PBE+D3(BJ) run on TiHfS₂Se₂ [Pm], free-standing 2D crystal, layer number N = 1 finished: E_vac − E_F = 5.45 eV
rev-vdW-DF2 run on VGe₂As [R3m], free-standing 2D crystal, 3 ML finished: E_vac − E_F = 4.70 eV